Computed values

Crystal & Case & Theory & Remark & Result \\
\hline
β-Si3N4(0001) with 6.0 NH2 and 6.0 NH per nm² & band of the Si-N stretch of NH2 bonded to Si (mixed with the motion of the slab's own bonds; 2 modes per cell) at the reacting site before the step N-H* + SiMe3(NMe2) → N-SiMe2(NMe2)* + CH4, 1.5 nm² cell & r2SCAN+rVV10 & such values missed their lab check in r2SCAN+rVV10 & harmonic wavenumber of the band's lowest mode 833 cm-1; harmonic wavenumber of the band's highest mode 842 cm-1; harmonic wavenumber (as seen by a field normal to the surface) 842 cm-1; harmonic wavenumber (as seen by a field parallel to the surface) 835 cm-1 \\
fluorite-type CoSi$_{2}$ & He$_{\mathrm{i}}$, in the lowest form on its migration path & GGA-PBEsol & not checked against measurements & isotropic principal value of the elastic dipole (positive if it expands the crystal) 4.2 eV \\